Simulation summary

DFT (PBEsol) predicts that Sr$_{2}$CoB$_{2}$O$_{6}$ (space group C2/m) has a shortest distance from B to its first shell of neighbours of 1.379 Å and a longest distance from B to its first shell of neighbours of 1.392 Å.